| formula | case | functional | remark | supercell dipole moment change due to adsorption, positive when the positive end points to the vacuum [e Å] | work-function shift on adsorption [eV] | zero-point energy (ZPE) contribution to the adsorption energy [eV] | entropy change on adsorption (harmonic approximation, 250 °C, 1 bar) [J/(mol K)] |
|---|---|---|---|---|---|---|---|
| bare Ru(0001) | (tert-butylimido)tris(dimethylamido)tantalum adsorbed, 1.01 nm² cell | r²SCAN+rVV10 | crowded by its periodic images | 1.02 | -1.86 | -0.01 | -303 |